DFT results

With PBEsol+D3(BJ), we obtain for LiBeAs (space group No. 186) (remark: doubtful: it includes the strain energy of another functional's geometry) an energy of formation of -0.5 eV/atom.
With HSE12, we obtain for Cd2Pb2SSe3 (space group No. 156) (remark: without LO-TO splitting) a top optical phonon of 216 cm-1.
With AM05, we obtain for InGa3P2Sb2 (space group No. 6) a density of states within about 0.2 eV of the Fermi level of 0.036 states/eV per atom.
With DFT-HSE06, we obtain for Li7O2I3 (space group No. 139) (in the Li7O2Br3 lattice) a theoretical smallest direct gap of 5.582 eV.
With DFT-r2SCAN, we obtain for Sn2GeSe2S (space group No. 8) (remark: doubtful: it relaxed to a cell whose proportions differ from the given one's by over 8%) a longitudinal speed of sound in a polycrystal of 2.893 km/s, a transverse speed of sound in a polycrystal of 1.653 km/s and an elastic Debye temperature of 184.2 K.
Calculations on NbTa2Mo (space group No. 216) with DFT-PBEsol yield an energy of formation of -0.1 eV/atom.
With DFT-PBEsol, we obtain for Ti4C3N (space group P4/mmm) a phonon-limited resistivity at 300 K of 15 μΩ cm.
Calculations on V3Mn (space group No. 123) with DFT (LDA) yield a lowest optical phonon at the zone centre (negative if imaginary) of 184.6 cm⁻¹.
With RPA@r2SCAN, we obtain for W2IrCu (space group I4/mmm) an energy of formation of 0.2 eV/atom.
With r2SCAN+SOC, we obtain for NaMgCuF6 (space group No. 149) a net moment of 0.2 μB/atom.
With DFT-r2SCAN, we obtain for CdO (space group Fm-3m) (-2.4% uniaxial strain along [001]) a lowest optical phonon at the zone centre (negative if imaginary) of 237.2 cm⁻¹.
With PET-OMat-S (machine-learned potential), we obtain for Ba2Zn2O2SeTe (space group P3m1) a lowest optical phonon at the zone centre (negative if imaginary) of 36.90 cm⁻¹, a mean lattice thermal conductivity at 300 K of 2.002 W/(m K), a lattice thermal conductivity across the c axis at 300 K of 2.457 W/(m K), a lattice thermal conductivity along the c axis at 300 K of 1.093 W/(m K) and a mean lattice thermal conductivity at 300 K with a single isotope of each element of 2.019 W/(m K).